Task: estimate the PBEsol ΔSCF on r²SCAN+rVV10 geometries result for a C atom (bonded to 3 H and F) of intact adsorbed CH3F on bare Si(100) in the p(2×2) buckled-dimer reconstruction (surface concentration Γ = 0.85 nm⁻²) (remark: less sure, as electrons probably drifted into a level that the hole pulls down).
Answer: C 1s XPS binding energy referred to the vacuum level of the surface before adsorption and calibrated to a single measured peak 292.12 eV

Q: What does RPBE ΔSCF on r²SCAN+rVV10 geometries give for a C atom (bonded to H, 2 C and Ru; one of 4 alike) of intact adsorbed Ru(EtCp)2 on bare Mo(110) (coverage 0.89 per nm²) (remark: its lab check passed, but had no case like this; partly dissociated, with a bond stretched by over 18%)?
A: The C 1s BE (vs. EF, one-point calibration to experiment) is 284.41 eV.

Q: What does PBEsol ΔSCF on r²SCAN+rVV10 geometries give for a C atom (in C3H8HfN; bonded to 3 H and N) of the adsorbed product of the step O-H* + (O)2Hf(NEtMe)2* → (O)3Hf(NEtMe)* + HNEtMe (earlier: Hf(NEtMe)4 binds at O-H and loses NEtMe as HNEtMe, then the grafted group loses NEtMe as HNEtMe to another O-H) on amorphous SiO2 with 4.1 OH groups/nm² (surface concentration Γ = 0.69 nm⁻²) (remark: its lab check passed, but had no case like this; one small patch, and a learned potential made the glass; the surface is metastable, as it has a lower form; the product may have lower forms)?
A: The C 1s XPS binding energy referred to the vacuum level of the surface before adsorption and calibrated to a single measured peak is 291.28 eV.

Task: estimate the HSE06 ΔSCF on r²SCAN+rVV10 geometries result for a C atom (bonded to H, O and 2 C) of intact adsorbed iPrOH on amorphous HfO2 with 6.7 OH groups/nm² (surface concentration Γ = 0.84 nm⁻²) (remark: its lab check passed, but had no case like this; one small patch, and a learned potential made the glass).
Answer: C 1s XPS binding energy referred to the vacuum level of the surface before adsorption and calibrated to a single measured peak 291.46 eV